Simulation summary

ordered Hf0.5Zr0.5O2 (Pc), fluorine atom occupying an oxygen lattice site adjacent to an yttrium atom occupying a hafnium lattice site (F(O)–Y(Hf)), polar orthorhombic phase, alternating Hf/Zr (001) layers, charge state 0, O site coordinated by 2 Hf (2.04–2.13 Å) and 1 Zr (2.17 Å)
functional: r2SCAN meta-GGA
remark: such values missed their lab check, which had only other elements
initial-state shift in Zr 3d core-electron binding energy (ΔCEBE) from its perfect-crystal value, for a single atom 3.0 Å from the defect center: 0.12 eV